First-principles data

r2SCAN ΔSCF on r2SCAN+rVV10 geometries gives a surface Zn atom (bonded to 2 F and O, and to Cl of the adsorbate; 1.3 Å below the adsorbate-free surface's top heavy atom) beside reacted BCl3 (split into BCl2 (on O) and Cl (on Zn)) on fluorinated wurtzite ZnO(10-10) with 11.9 F per nm² (surface coverage 0.75 nm⁻²) (remark: its lab check passed, but had no case like this; the surface is metastable, as it has a lower form; its calibration, in a metal, may not carry over; other products may be lower) a Zn 2p3/2 core ionization energy (relative to the vacuum level of the surface with no adsorbate, calibrated using one experimental peak) of 1028.60 eV.